Computed values

[r2SCAN meta-GGA] glassy Hf0.81Y0.19O1.905 (remark: a learned potential made the glass): static k value = 18.8
[r2SCAN meta-GGA] glassy Si0.76B0.16Zr0.08OxNy (N/(N+O) = 0.1) (remark: a learned potential made the glass): static k value = 4.82
[r2SCAN with HSE06's shift] amorphous Ge30As24Se31Te15 (remark: a learned potential made the glass; this method failed a lab check: Tauc gap, between like materials): computed Tauc gap = 0.805 eV
[r2SCAN meta-GGA] glassy Si0.49C0.4N0.11 (2.800 g/cm3) (remark: a learned potential made the glass): static k value = 11.5